Computed values

[r2SCAN+rVV10] fluorinated hexagonal La2O3(0001) with F in a reconstructed form, after substituting 2 F for each of 5.0 O per nm², reaction O(surface) + 2 HF(g) → 2 F(surface) + H2O(g), 1.20 nm² cell (remark: not checked against measurements): mean reaction energy (from zero up to this coverage) = -2.49 eV, mean reaction energy (from 3.3 per nm² up to this coverage) = -2.59 eV
[HSE06//r2SCAN+rVV10] initially clean Si(111)-(2×2) adatom–rest-atom surface after adsorption of 19.5 F atoms per nm², reaction 1/2 F2(g) → F(surface), 1.53 nm² cell (remark: r2SCAN+rVV10 missed its lab check on metals; a rebuilt layer, which a real surface needn't reach): mean reaction energy (from zero up to this coverage) = -4.28 eV, mean reaction energy (from 15.6 per nm² up to this coverage) = -3.99 eV
[RPBE//r2SCAN+rVV10] initially clean Ir(100) after adsorption of 10.2 Br atoms per nm², reaction 1/2 Br2(g) → Br(surface), 1.18 nm² cell (remark: r2SCAN+rVV10 missed its lab check): mean reaction energy (from zero up to this coverage) = -0.81 eV, mean reaction energy (from 6.8 per nm² up to this coverage) = 0.34 eV
[rev-vdW-DF2//r2SCAN+rVV10] H-capped Ge(111) (H:Ge = 1:1 in the top layer) carrying 14.4 adsorbed O per nm², reaction 1/2 O2(g) → O(surface), 1.25 nm² cell (remark: r2SCAN+rVV10 missed its lab check on metals; a rebuilt layer, which a real surface needn't reach): mean reaction energy (from zero up to this coverage) = -2.45 eV, mean reaction energy (from 7.2 per nm² up to this coverage) = -2.37 eV
[HSE06//r2SCAN+rVV10] initially bare GaN(10-10), after replacing 2 N by 3 O at 6.1 places per nm², reaction 2 N(surface) + 3/2 O2(g) → 3 O(surface) + N2(g), 0.99 nm² cell (remark: not checked against measurements): mean reaction energy (from zero up to this coverage) = -8.23 eV
[RPBE//r2SCAN+rVV10] 4H-SiC(000-1) with each top C singly capped by H, 3.1 H per nm² of which are replaced by I, reaction H(surface) + HI(g) → I(surface) + H2(g), 0.98 nm² cell (remark: r2SCAN+rVV10 missed its lab check on metals; on the hexagonally stacked one of this polytype's two terraces): mean reaction energy (from zero up to this coverage) = 0.73 eV, mean reaction energy (from 1.0 per nm² up to this coverage) = 0.75 eV
[r2SCAN+rVV10] initially bare GaAs(110), after adsorbing 11.8 H per nm², reaction H(g) → H(surface), 1.35 nm² cell (remark: this method missed its lab check on metals; a rebuilt layer, which a real surface needn't reach): mean reaction energy (from zero up to this coverage) = -2.37 eV
[rev-vdW-DF2//r2SCAN+rVV10] initially bare Nb(110), after adsorbing 6.5 Br per nm², reaction Br(g) → Br(surface), 0.92 nm² cell (remark: r2SCAN+rVV10 missed its lab check): mean reaction energy (from zero up to this coverage) = -4.30 eV